Calculated properties

r²SCAN predicts that an In atom (bonded to 5 O; 3.81 Å from the defect) at interstitial H (charge -1; as H on metal; nearest metals Zn at 1.6 Å, Zn at 1.7 Å, Zn at 2.9 Å, Zn at 3.1 Å and In at 3.3 Å) in a-InGaZnO<sub>4</sub> at a low density of 5.53 g/cm³ (remark: such values missed their lab check, which had only other elements; a learned potential made the glass; usually not the lowest form at this charge) has a C_Q(¹¹⁵In) of 271 MHz and an EFG asymmetry parameter η of 0.48.